With PET-OMat-S (machine-learned potential), we obtain for In₂Al₂P₃Sb (space group #38) a formation energy from the elements of -0.29 eV per atom.
With SCAN+rVV10, we obtain for CaSiF6 (space group Fm-3m) a calculated band gap of 8.17 eV.